DFT results

formula; symmetry; system; theory; remark; highest Γ-point phonon frequency [cm^-1]
Rb2AuI; P4/mmm; -; PBEsol; without LO-TO splitting; 92
sodium magnesium zinc arsenide Na₂MgZnAs₂; P-4m2; -; PBEsol; without LO-TO splitting; 283
Pt₃Au₂Cu intermetallic; P-3m1; -; EAM (force field); without LO-TO splitting; 229
WMoSn intermetallic; I4/mmm; +1% (001) biaxial strain; r2SCAN; without LO-TO splitting; 250
tin(II) bromide (SnBr₂); C2/m; uniaxial strain ∥ [100]: +0.75%; r2SCAN+rVV10; without LO-TO splitting; 165
V₃Zn intermetallic; Pm-3n; -; vdW-DF3-opt2; without LO-TO splitting; 269
ZrTeHI; R3m; -; LDA; without LO-TO splitting; 994
magnesium cadmium oxide MgCdO₂; R3m; -; r2SCAN; without LO-TO splitting; 567
Na2HfI6; R-3; -; r2SCAN+D3(BJ); without LO-TO splitting; 168
silver aluminum sulfide (AgAlS₂); P-4m2; 1.5 GPa; r2SCAN+D3(BJ)-ATM; without LO-TO splitting; 484
MgCu₂SiTe₃Se; Cm; -; HISS+SOC; without LO-TO splitting; 400
Sc₂PBi; P6₃/mmc; -; LDA; "doubtful: it relaxed to a cell whose proportions differ from the given one's by over 8%; without LO-TO splitting"; 348
B₃N₂As; I-4m2; 5 GPa; PBEsol; without LO-TO splitting; 1007
La2Au; P-3m1; -; PET-OMat-S (machine-learned potential); without LO-TO splitting; 107
silver aluminum telluride (AgAlTe₂); I-42d; 4 GPa; PBEsol; without LO-TO splitting; 338
sodium nickel oxide Na₂NiO₂; R-3m; -; SevenNet-0 (machine-learned potential); without LO-TO splitting; 398